a (110) superlattice of perovskite BaTiO3 and BaSnO3, 1 and 1 cation planes in turn, stress-free, space group P4mm, pseudocubic axes a ≤ b by LDA (remark: not checked against measurements) → cell parameter a 3.998 Å, lattice constant b 3.998 Å, c-axis length 4.068 Å, V_f.u. 65.01 Å3, average bond angle at the anions bridging octahedra 176.6 deg